Simulation summary

low-cristobalite SiO2(101) (single-silanol coverage: 4.9 nm⁻²), band of the twist of CH2 bonded to C and Mo (mixed with the rock of CH3 bonded to C; one mode per cell) at the reacting site after the step O-MoCl4* + AlEt3 → O-MoEtCl3* + AlEt2Cl (earlier: MoCl5 binds at O-H and loses Cl as HCl), in-plane cell area of 1.6 nm² by GGA-PBEsol (remark: not checked against measurements; another conformer than in r2SCAN+rVV10; the product may have lower forms) → infrared intensity (per cell, field normal to the surface) 5.0 km/mol
clean (2 × 1) Si(001) surface, band of the symmetric Ge-H stretch of GeH2 bonded to two Ge (one mode per cell) at the reacting site after the step Ge2H6(g) → Ge2H5* + H* (at neighbouring atoms of two dimers in one row (bare Si and bare Ge)), in-plane cell area of 2.4 nm² by r²SCAN+rVV10 (remark: not checked against measurements; the product may have lower forms) → infrared intensity (per cell, field normal to the surface) 28 km/mol
(-111) facet of monoclinic HfO2 hydroxylated to 2.3 terminal and 2.3 bridging OH sites per nm², band of the antisymmetric Mo-O stretch of O bonded to Hf and Mo (one mode per cell) at the reacting site after the step O-MoO2Cl* + H2O → O-MoO2(OH)* + HCl (earlier: MoO2Cl2 binds at O-H and loses Cl as HCl), in-plane cell area of 1.3 nm² by rev-vdW-DF2 (remark: not checked against measurements; the product may have lower forms) → infrared intensity (per cell, field normal to the surface) 3.4 km/mol